We ran DFT-HSE06 on a (100)-cut slab of Ca1 Ga1 Ir2 Si1 (approximately 8 Å thick, indexed in the ordered unit cell, with Eu on the outermost Ca sites) and found that its calculated band gap is 0.0 eV.
We ran WC on Sb5 Sc4 Ti1 (110) (I4/mmm, tetragonal) (11.5-Å-thick slab) and found that its calculated band gap is 0.0 eV.
We ran DFT-PBEsol on the (001) surface of Na3LiWO5 (P-1) (14.1 Å film) and found that its calculated band gap is 3.5 eV.
When Mn1 Ni1 P1 (100) (P4/nmm, tetragonal) (8.4-Å-thick slab) is calculated with MS-B86bl, the calculated band gap is 0.0 eV.
We ran HISS on IrNiCu5 (Cm) and found that its calculated band gap is 0.0 eV.
When Mo1 Ni3 Pt4 W1 (Cm, monoclinic) is calculated with HISS+SOC, the calculated band gap is 0.0 eV.
When the (100) surface of ZnO (Pbca) (8.2 Å film) is calculated with vdW-DF2, the calculated band gap is 1.2 eV. In the lab, bulk ZnO (phase not stated) shows a band gap of 3.37 eV (intrinsic ZnO).
When Bi3 I2 Nd2 O8 Sb1 (I4mm, tetragonal) is calculated with DFT-PBEsol, the calculated band gap is 0.0 eV.